DFT results

- Al0.6875Ga0.3125As0.375Sb0.625/In0.5Al0.5As on InP(001): HSE06 + spin-orbit coupling electron barrier from the first layer into the second -0.520 eV, hole barrier from the first layer into the second 0.556 eV, computed first layer's gap 1.392 eV, computed second layer's gap 1.429 eV
- Hg0.375Cd0.625Te/Cd0.875Mg0.125Se0.25Te0.75 on CdTe(001): HSE06 + spin-orbit coupling electron barrier from the first layer into the second 0.348 eV, hole barrier from the first layer into the second 0.316 eV, computed first layer's gap 0.603 eV, computed second layer's gap 1.268 eV
- LaAl0.25Sc0.75O3–CaZrO3 heterointerface, strained to CaZrO3 (001): a dielectric-dependent hybrid + spin-orbit coupling (remark: this method failed a lab check: barrier for electrons) electron barrier from the first layer into the second -0.650 eV
- GaAs–AlGaAs (37.5% Al) heterointerface, strained to GaP0.625Sb0.375 (001): HSE06 + spin-orbit coupling electron barrier from the first layer into the second 0.292 eV, hole barrier from the first layer into the second 0.224 eV, computed first layer's gap 1.215 eV, computed second layer's gap 1.731 eV